r2SCAN+SOC predicts that Ti3WCN3 (P4/mmm) has a volume of 9.7 Å³ per atom.